{"compound": "Ra(IO₃)₂", "space_group": "C2/c, no. 15", "method": "r²SCAN", "I 5p orbital occupancy per atom": 2.3, "occupied I 5p band center relative to the valence band maximum [eV]": -4.57, "O 2p orbital occupancy per atom": 5.0, "occupied O 2p band center relative to the valence band maximum [eV]": -1.81}
{"compound": "Ta₃Co₄B₇", "space_group": "Cmcm, no. 63", "method": "r²SCAN", "average volume per atom [A^3/atom]": 9.1}
{"compound": "Au₈Ga", "space_group": "I4/mmm, no. 139", "method": "r²SCAN", "⟨ε_2^inter⟩ (800–2500 nm)": 34}
{"compound": "YMg9Cu3", "space_group": "C2/m", "method": "r²SCAN", "PDOS(E_F) of yttrium 4d orbitals per eV per atom of Y": 2.00, "PDOS(E_F) of copper 3d orbitals per eV per atom of Cu": 0.083}